{"compound": "aqueous cleavage of the Si-O bond of Si(OH)3-OPO(OH)2 (a cluster model of phosphosilicate glass) by HF with H3PO4", "system": "explicit solvation by 3 extra waters, 1 molar etchant in preassociated form, associative channel", "method": "ωB97M-V/C-PCM//B3LYP-D4", "remark": "this method missed its lab check", "ΔG‡(25 °C, largest rise from reactants or any earlier minimum) [kJ/mol]": 51.4, "base-10 logarithm of the per-bond Eyring rate in s⁻¹ at 25 °C and a pre-associated etchant concentration of 1 mol L⁻¹": 3.8}